According to revTPSS, tetragonal Ti₃Pd₂ (I4/mmm) has an average volume per atom of 15.6 Å^3/atom.
At the TM level, zinc-blende GaSb (F-43m) shows an average volume per atom of 28.7 Å^3/atom.